First-principles data

1. Sr4Zr3(CN2)10 (P21212), window: 1800 2500: r²SCAN ν of the strongest IR band within 1800–2500 cm⁻¹ 2082 cm-1, band strength A of the most intense infrared absorption within 1800–2500 cm⁻¹ 20478 km/mol per formula unit, volume-normalized sum of IR mode intensities from 1800 to 2500 cm⁻¹ 97.42 km/mol per Å³, fraction of the full-spectrum IR intensity in the strongest line between 1800 and 2500 cm⁻¹ 26 %, highest zone-centre vibrational wavenumber excluding the longitudinal-optical (LO) shift 2244 cm-1